Calculated properties

Task: estimate the LAK on r²SCAN geometries result for an O atom (bonded to 2 Ga and 1 Zn; 3.41 Å from the defect) at an O vacancy holding one H (charge -1; as H on metal; the missing O was bonded to 1 In, 2 Ga and 1 Zn; nearest metals Ga at 1.8 Å, In at 2.5 Å, Ga at 2.5 Å, Zn at 2.7 Å and Zn at 2.9 Å) in amorphous InGaZnO4 of low density (5.53 g/cm³) (remark: such values missed their lab check; a learned potential made the glass; it may ionize in a larger cell; metals trap two of the electrons, and in HSE06 such forms are almost never as stable as charge +1; includes a lasting rearrangement of the glass).
Answer: nuclear quadrupole coupling constant C_Q of ¹⁷O 4.69 MHz